| Crystal | Symmetry | Case | Method | Remark | Result |
|---|---|---|---|---|---|
| (0001)-oriented Rh3V surface | P6_3/mmc, hexagonal | 8.5 Å film | r2SCAN | - | mean distance to the nearest neighbour 2.522 Å; distance between the film's outermost nuclei 6.373 Å; shortest distance between two atoms 2.497 Å |
| Co5Pt6W | Cmmm, orthorhombic | - | PET-OMat-S (machine-learned potential) | - | bulk modulus 193 GPa |
| Co7Rh4Ru3 | P3m1, trigonal | Mn atom occupying a Co lattice site (site 1 of 7), 14.3% Mn | optB88-vdW | - | density of states within about 0.4 eV of the Fermi level 1.292 states/eV per atom; spin polarisation near the Fermi level -3.93 %; net spin moment of the cell 6.367 μB; largest spin moment on one atom 1.581 μB |
| D019 Co3Mo | - | W atom occupying a Co lattice site, 1 in 18 | r2SCAN | - | density of states within about 0.4 eV of the Fermi level 0.775 states/eV per atom; spin polarisation near the Fermi level -5.93 %; net spin moment of the cell 11.29 μB; largest spin moment on one atom 1.129 μB |
| (100)-oriented Au6CrPd2 surface | C2/m, monoclinic | 11.5 Å film | r2SCAN | not the ground state | surface energy 1.1 J/m² |
| BiPt2Sb | P-6m2, hexagonal | neutral Pt self-interstitial, 32-atom cell | r2SCAN | - | density of states within about 0.4 eV of the Fermi level 0.482 states/eV per atom |
| MoTa3 | P2_1/m, monoclinic | - | HSE06 | - | density of states within about 0.2 eV of the Fermi level 0.736 states/eV per atom |
| Co7Rh5 | P3m1, trigonal | - | SCAN | - | density of states within about 0.4 eV of the Fermi level 0.903 states/eV per atom; spin polarisation near the Fermi level -36.86 %; largest spin moment on one atom 2.147 μB |
| In4P3Sb | P1, triclinic | - | r2SCAN | - | lattice constant a 4.289 Å; lattice constant b 7.429 Å; lattice constant c 7.432 Å |
| (11-20)-oriented AlBaGa surface | P-6m2, hexagonal | 13.3 Å film | SCAN+rVV10 | doubtful: it includes the strain energy of another functional's geometry | surface energy 1.0 J/m² |
| F8HfSn2 | C2/m, monoclinic | - | HSE06 | - | calculated smallest direct gap 5.168 eV; hole mass (harmonic mean over directions) 1.067 m_e |
| Ge8Mo3V | Immm, orthorhombic | - | MS2 | doubtful: it includes the strain energy of another functional's geometry | energy of mixing from MoGe2 and VGe2 in the I4/mmm structure -0.966 meV/atom |
| SeZr2 | P6_3/mmc, hexagonal | Cl atom occupying a Se lattice site, 1 in 8 | MS-B86bl | doubtful: it includes the strain energy of another functional's geometry | substitution energy 1.2 eV |
| (11-20)-oriented GaMg3 surface | P-6m2, hexagonal | 9.5 Å film | HSE06 | - | work function 3.5 eV |
| OSn2Sr6 | P-3m1, trigonal | - | r2SCAN | - | shear modulus (Hill average) 19.13 GPa; Young's modulus (Hill average) 47.78 GPa; elastic constant C11 70.04 GPa; elastic constant C12 14.76 GPa; elastic constant C13 11.31 GPa; elastic constant C33 71.00 GPa |
| Au6CrIn | P4/mmm, tetragonal | neutral antisite Cr on the In sublattice, 32-atom cell | HSE06 | not the ground state | density of states within about 0.4 eV of the Fermi level 0.292 states/eV per atom; spin polarisation near the Fermi level 2.32 %; net spin moment of the cell 22.57 μB; largest spin moment on one atom 4.201 μB |
| (110)-oriented Ag4Mg5Pd surface | P4/mmm, tetragonal | 9.2 Å film | rev-vdW-DF2 | doubtful: it includes the strain energy of another functional's geometry | surface energy 1.0 J/m² |
| Mo3Ta5 | C2/m, monoclinic | - | PET-MAD-S 1.6 (machine-learned potential) | - | shear modulus (Hill average) 77.87 GPa; Young's modulus (Hill average) 202.1 GPa; Poisson's ratio (Hill average) 0.298; longitudinal speed of sound in a polycrystal 4.332 km/s; transverse speed of sound in a polycrystal 2.325 km/s; elastic Debye temperature 299.5 K |
| Ba2Cu2O3 | - | (100)-cut slab, about 13 Å thick (on the ordered crystal's own axes), with Pb for the outermost Ba | HISS | - | calculated smallest direct gap 2.458 eV |
| alpha-N5P3 | C2/c, monoclinic | Si atom occupying a N lattice site (site 3 of 3), 1 in 30 | PET-OMat-S (machine-learned potential) | - | substitution energy 4.9 eV |
| AlLaO8Ta2 | Cm, monoclinic | - | r2SCAN | - | formation energy -3.3 eV per atom |
| (010)-oriented Hg2MgTe3 surface | Imm2, orthorhombic | 13.8 Å film | LDA | - | calculated band gap 0.8 eV |
| AgPd5 | P4/mmm, tetragonal | - | HSE06 | - | density of states within about 0.4 eV of the Fermi level 0.966 states/eV per atom |
| Sr5Se4Te | I4/m | - | HSE06 | - | lattice constant a 10.05 Å; lattice constant c 6.374 Å |
| Cr2Se3 | P-31c | Co substituting for Cr (site 2 of 3), 1 in 16 | r2SCAN | - | lattice constant a 6.322 Å |
| Al3AsGa5Sb7 | Pmm2, orthorhombic | neutral antisite Ga on the Al sublattice (site 3 of 3), 32-atom cell, from the pure elements | PBEsol | - | formation energy 0.1 eV |
| Mg3ScZn8 | P3m1, trigonal | neutral Zn-site vacancy (site 3 of 4), 36-atom cell | r2SCAN | - | density of states within about 0.4 eV of the Fermi level 0.340 states/eV per atom |
| NiCr2S4 | I41/amd | Zn substituting for Ni, 1 in 4 | WC | doubtful | density of states within about 0.4 eV of the Fermi level 0.434 states/eV per atom; spin polarisation near the Fermi level 66.66 %; net spin moment of the cell 18.29 μB; largest spin moment on one atom 2.535 μB |
| GeSb2Sc2Te7 | P-3m1, trigonal | Br atom occupying a Te lattice site (next to 3 Sc), 1 in 21 | LDA | - | calculated gap between filled and empty levels 0.000 eV |
| (010)-oriented Ba2CaF6 surface | Immm, orthorhombic | 11.9 Å film | r²SCAN-L | - | electron affinity 2.8 eV |
| (110)-oriented Co4Ga5Rh surface | P4/mmm, tetragonal | 4.1 Å film | r2SCAN | - | net magnetic moment 0.6 μB per atom |
| (110)-oriented CaGa5Sc4 surface | P4/mmm, tetragonal | 9.5 Å film | PBEsol | - | work function 3.6 eV |